First-principles data

We ran r2SCAN on Y₇GaS₅ (Cmcm, #63) and found that its Bader volume averaged over Y sites is 17.1 Å³, its Bader volume averaged over Ga sites is 38.4 Å³ and its Bader volume averaged over S sites is 27.0 Å³.
When Pb3Y2Sn3S12 (Pmc21) is calculated with r2SCAN, the Bader volume averaged over Pb sites is 23.3 Å³, the Bader volume averaged over Y sites is 14.6 Å³, the Bader volume averaged over Sn sites is 15.3 Å³ and the Bader volume averaged over S sites is 26.6 Å³.
We ran r2SCAN on Co2FeRhSe6 (R3) and found that its Bader volume averaged over Co sites is 10.6 Å³, its Bader volume averaged over Fe sites is 10.5 Å³, its Bader volume averaged over Rh sites is 15.4 Å³ and its Bader volume averaged over Se sites is 21.1 Å³.
We ran r2SCAN on Ta₃V (Cmcm, #63) and found that its Bader volume averaged over Ta sites is 18.6 Å³ and its Bader volume averaged over V sites is 13.0 Å³.